Formula	Symmetry	Theory	Shear modulus [GPa]	Young's modulus [GPa]
WBTe3	P-3m1	r2SCAN+D4	29	70
TiVB2C	R-3m	r2SCAN	239	560
Rb2Hf6N9	P-31m	r2SCAN	57	147
Lu2CdSe4	Fd-3m	r2SCAN+rVV10	20	55
TlGa3B4O12	P2_1/c	r2SCAN+rVV10	90	233
In24GeBi22Te	P4mm	r2SCAN+rVV10	16	42
AgNiLu	Cmcm	r2SCAN	35	93
Sn4Ni2Te	R-3m	r2SCAN	18	46
TaLaSr2O6	Pc	r2SCAN	55	145
MgSc2C	R-3m	r2SCAN	44	108
ZrCe2O6	P2_1/m	r2SCAN	71	187
dihafnium silicide	I4/mcm	r2SCAN	109	263